Simulation summary

Q: What does transition-state theory on r²SCAN+rVV10 give for the reaction O-H* + Si(nPr)Cl3 → O-Si(nPr)Cl2* + HCl (Si(nPr)Cl3 = trichloro(propyl)silane) on amorphous Al$_{2}$O$_{3}$ surface bearing 7.2 OH groups per nm² (A = 1.11 nm², P = 10 Pa) (remark: this method missed its lab check on sticking probabilities; includes a surface proton's move; one patch of a glass that a learned potential made; other bonds change too; the slab has a lower form)?
A: The base-10 logarithm of the per-site net rate in s⁻¹ at 150 °C, assuming no competing reactions is 4.3, the base-10 logarithm of the per-site net rate in s⁻¹ at 250 °C, assuming no competing reactions is 4.1, the base-10 logarithm of the per-site net rate in s⁻¹ at 350 °C, assuming no competing reactions is 3.5 and the base-10 logarithm of the per-site net rate in s⁻¹ at 450 °C, assuming no competing reactions is 2.8.

Q: What does transition-state theory on rev-vdW-DF2//r²SCAN+rVV10 give for the reaction O-H* + Ru(chd)(CO)3 → O-Ru(CO)3(chd·H)* (Ru(chd)(CO)3 = tricarbonyl(1,3-cyclohexadiene)ruthenium) at a full inhibitor layer of (dimethylamino)trimethylsilane (bound by SiMe3(NMe2) + H* → SiC3H9* + C2H7N; 2.8 per nm²), less one molecule per cell, on amorphous SiO$_{2}$ surface bearing 4.1 OH groups per nm² (A = 1.45 nm², P = 10 Pa) (remark: not checked against measurements; one patch of a glass that a learned potential made; the product can fall back, so it assumes a further step that takes 1 s; the slab has a lower form; with estimated vibrations)?
A: The base-10 logarithm of the per-site net rate in s⁻¹ at 150 °C, assuming no competing reactions is -19.2, the base-10 logarithm of the per-site net rate in s⁻¹ at 250 °C, assuming no competing reactions is -18.4 and the base-10 logarithm of the per-site net rate in s⁻¹ at 350 °C, assuming no competing reactions is -17.9.

Task: estimate the transition-state theory on rev-vdW-DF2//r²SCAN+rVV10 result for the reaction N-H* + HfCl4 → N-HfCl3* + HCl at a full inhibitor layer of butyltrihydroxysilane (bound by Si(nBu)(OH)3 + NH2* → SiC4H11O3* + NH3; 3.4 per nm²) on a-Si$_{3}$N$_{4}$ with 4.3 NH$_{2}$/nm² and 4.3 NH/nm² (A = 1.16 nm², P = 10 Pa) (remark: not checked against measurements; an unconfirmed saddle; its edge-sharing tetrahedra may be unusually reactive; one patch of a glass that a learned potential made; the separated products may be too high; the slab has a lower form; with estimated vibrations).
Answer: base-10 logarithm of the per-site net rate in s⁻¹ at 150 °C, assuming no competing reactions -20.1, base-10 logarithm of the per-site net rate in s⁻¹ at 250 °C, assuming no competing reactions -16.6 and base-10 logarithm of the per-site net rate in s⁻¹ at 350 °C, assuming no competing reactions -14.2

Q: What does transition-state theory on rev-vdW-DF2//r²SCAN+rVV10 give for the reaction HfCl4 → HfCl3* + Cl* at a full inhibitor layer of trimethoxy(phenyl)silane (bound by SiPh(OMe)3 → SiC9H13O3* + ½ H2; 1.3 per nm²) on clean (110) surface of tungsten (A = 1.48 nm², P = 10 Pa) (remark: not checked against measurements; with estimated vibrations)?
A: The base-10 logarithm of the per-site net rate in s⁻¹ at 150 °C, assuming no competing reactions is 4.2, the base-10 logarithm of the per-site net rate in s⁻¹ at 250 °C, assuming no competing reactions is 4.1 and the base-10 logarithm of the per-site net rate in s⁻¹ at 350 °C, assuming no competing reactions is 2.9.

Task: estimate the transition-state theory on optB88-vdW//r²SCAN+rVV10 result for the reaction C4H9S* → C4H8 + S* + H* at a full inhibitor layer of butanethiol (bound by BuSH + OH* → C4H9S* + H2O; 3.3 per nm²) on amorphous HfO2 with 6.7 OH per nm² (1.19 nm² cell) (remark: r2SCAN+rVV10 missed its lab check on layers' densities and losses; one patch of a glass that a learned potential made; with estimated vibrations).
Answer: base-10 logarithm of the per-site net rate in s⁻¹ at 150 °C, assuming no competing reactions -9.7, base-10 logarithm of the per-site net rate in s⁻¹ at 250 °C, assuming no competing reactions -5.4, base-10 logarithm of the per-site net rate in s⁻¹ at 350 °C, assuming no competing reactions -2.5 and base-10 logarithm of the per-site net rate in s⁻¹ at 450 °C, assuming no competing reactions -0.4

Task: estimate the transition-state theory on r²SCAN+rVV10 result for the reaction [C4H9S]* + Ti(NMe2)4 → NMe2* + [C4H9S]Ti(NMe2)3 (Ti(NMe2)4 = tetrakis(dimethylamido)titanium) at a full inhibitor layer of butanethiol (bound by BuSH → C4H9S* + ½ H2; 5.7 per nm²), less one molecule per cell, on clean (0001) surface of ruthenium (A = 1.57 nm², P = 10 Pa) (remark: not checked against measurements; from a constrained structure, not a true saddle; the final products' energy is unknown; with estimated vibrations).
Answer: base-10 logarithm of the per-site net rate in s⁻¹ at 150 °C, assuming no competing reactions -46.1, base-10 logarithm of the per-site net rate in s⁻¹ at 250 °C, assuming no competing reactions -38.6 and base-10 logarithm of the per-site net rate in s⁻¹ at 350 °C, assuming no competing reactions -33.5